Computed values

Q: What does r2SCAN+rVV10 give for indium oxybromide [I4/m, tetragonal]?
A: The calculated density is 5.69 g cm⁻³, the energy relative to competing phases is 88 meV/atom and the atomisation energy per atom is 3.75 eV per atom.